Calculated properties

## β-Si3N4 in P63/m, Ge on Si's site next to O on N's site, charge 0, spin 1/2, on the N site with 3 Si at a mean 1.73 Å, about Cs symmetry, nucleus: N with 3 Si at 1.75 to 1.76 Å, 2.55 Å from the atom with the most spin
PBEsol on HSE06 geometries results
remark: this charge is never the stable one
¹⁴N isotropic hyperfine coupling constant: 5.05 MHz
dipolar hyperfine coupling T of ¹⁴N (A∥ = A_iso + 2T): 3.48 MHz
quadrupolar coupling constant C_Q for nitrogen-14: -1.76 MHz
Voronoi spin population of the atom: 0.071 electrons